DFT results

| Crystal | Case | Theory | Remark | Result |
|---|---|---|---|---|
| Si adatom on Ni/Si-terminated fluorite NiSi2(331) | ideal cut, lowest-energy termination | GGA-PBEsol | the same calculation in r2SCAN missed its lab check on pure metals' adatoms; this ideal face wouldn't be stable in equilibrium | Em (∥ [-110]) 0.66 eV; activation energy for migration across [-110] 0.72 eV |
| CuAu-I ordered InGaAs2 | Li_i diffusion, an ordered alloy, path: the lowest for long-range travel within one plane, charge +1 | r2SCAN meta-GGA | not checked against measurements | diffusion barrier 0.52 eV |